HSE06 ΔSCF on r²SCAN geometries predicts that a Zn substitutional on Al neighboring a vacancy on the O sublattice in sapphire (aluminium oxide) (charge -1, atom: Al with 5 O at 1.80 to 2.00 Å, 2.0 Å from the defect) (remark: such values missed their lab check, which had only other elements) has an Al 2p binding energy shift with respect to the pristine bulk of -0.59 eV.